Simulation summary

At the HSE06 hybrid DFT level, CuV₂P₄O₁₄ (space group P2₁/c, no. 14) shows a magnitude of the largest V magnetic moment within atomic spheres of 1.53 Bohr magnetons and a magnitude of the largest Cu magnetic moment within atomic spheres of 0.76 Bohr magnetons.

At the HSE06 hybrid DFT level, FeCd₂Na₃O₆ (space group C2/m, no. 12) shows a magnitude of the largest Fe magnetic moment within atomic spheres of 2.97 Bohr magnetons.

At the HSE06 hybrid DFT level, PbAl₃B₄O₁₂ (space group R32, no. 155) shows a magnitude of the largest Pb magnetic moment within atomic spheres of 0.19 Bohr magnetons.